Crystal & Case & Method & Remark & Activation energy from the adsorbed state [eV] \\
\hline
non-crystalline HfO2 with 6.7 surface OH groups per square nanometer & reaction O-H* + Hf(NEtMe)4 → O-Hf(NEtMe)3* + HNEtMe (Hf(NEtMe)4 = tetrakis(ethylmethylamido)hafnium) at a full inhibitor layer of ethanol (bound by EtOH + OH* → C2H5O* + H2O; 5.9 per nm²), 1.19 nm² cell & rev-vdW-DF2//r2SCAN+rVV10 & not checked against measurements; a lower path may exist; crowded by its periodic images; from a constrained structure, not a true saddle; one patch of a glass that a learned potential made & 5.63 \\